Computed values

Ru2PtAl3 (Cmmm); PET-OMat-S (machine-learned potential) (remark: without LO-TO splitting); highest Γ-point phonon frequency: 340 cm⁻¹
CuI2Br (P21/m), (001) surface, 10.3 Å film; PBEsol; E_surf: 0.18 J m⁻²
Ag2CuSbTe4(100) surface (I-42m), film thickness 12.4 Å; HSE06 (remark: doubtful: it includes the strain energy of another functional's geometry); E_surf: 0.35 J m⁻²
Co3PtNi2, thin (001)-oriented layer, thickness ~10 Å, Cu replacing the outermost Co atoms; PBEsol; density of states within about 0.2 eV of the Fermi energy: 1.131 states/eV per atom; maximum site-projected spin moment: 1.788 Bohr magnetons
Pt4Ag, thin (101)-oriented layer, t_film ≈ 10 Å, surface ∥ parent {531}_cubic, outermost Pt → Ni; HSE06; net magnetic moment μ: 0.34 μB/atom
Pt2CuAl (P4/mmm), indium dopant on a copper site (In_Cu), 8.33% In-doped; r2SCAN; density of states within about 0.4 eV of the Fermi energy: 0.205 states/eV per atom
Ge2Si2C(010) surface (Cm), film thickness 3.6 Å; HSE06; calculated min. direct gap: 1.391 eV
SrFe2O6 (P-31m); PBEsol; volume: 12.3 Å^3/atom